Task: estimate the r2SCAN+rVV10 result for a single Co adatom on bare bixbyite In2O3(111) (surface reaction allowed) (remark: this method missed its lab check; it reacts with the surface, and a lower structure may well be missing).
Answer: −E_ads, relative to the free atom (positive for stable adsorption) 3.41 eV

Task: estimate the RPBE result for a single Re adatom on bare C54-TiSi2(001) (unreacted with the surface) (remark: the same calculation in r2SCAN+rVV10 missed its lab check; rests on an intact structure that is metastable against reacting with the surface; the thin slab distorts; the surface is metastable, as it has a lower form).
Answer: −E_ads, relative to the free atom (positive for stable adsorption) 4.99 eV

Task: estimate the PBEsol result for a single Zn adatom on fully H-passivated 4H-SiC(0001), one H on every outermost Si atom (adsorbed without reacting with the surface) (remark: the same calculation in r2SCAN+rVV10 missed its lab check).
Answer: −E_ads, relative to the free atom (positive for stable adsorption) 0.04 eV

Q: What does HSE06+D3(BJ)//r2SCAN+rVV10 give for a single Re adatom on clean GaN(10-10) (adsorbed without reacting with the surface) (remark: the same calculation in r2SCAN+rVV10 missed its lab check; rests on an intact structure that is metastable against reacting with the surface)?
A: The −E_ads, relative to the free atom (positive for stable adsorption) is 2.86 eV.

Q: What does HSE06+D3(BJ)//r2SCAN+rVV10 give for an isolated Re adatom on single-layer MoS2 (adsorbed without reacting with the surface) (remark: the same calculation in r2SCAN+rVV10 missed its lab check; the intact adatom is only metastable)?
A: The −E_ads, relative to the free atom (positive for stable adsorption) is 1.57 eV.

Task: estimate the HSE06+D3(BJ)//r2SCAN+rVV10 result for a single Ru adatom on bare rutile TiO2(110) (adsorbed without reacting with the surface) (remark: the same calculation in r2SCAN+rVV10 missed its lab check; the intact adatom is only metastable; depends on the slab's thickness).
Answer: −E_ads, relative to the free atom (positive for stable adsorption) 2.30 eV

Q: What does RPBE give for a single Re adatom on clean TiC(100) (adsorbed without reacting with the surface) (remark: the same calculation in r2SCAN+rVV10 missed its lab check)?
A: The −E_ads, relative to the free atom (positive for stable adsorption) is 3.98 eV.

Task: estimate the r2SCAN+rVV10 result for a single Sb adatom on clean RuO2(110) (adsorbed without reacting with the surface) (remark: this method missed its lab check; the slab's magnetism may be an artefact).
Answer: −E_ads, relative to the free atom (positive for stable adsorption) 2.90 eV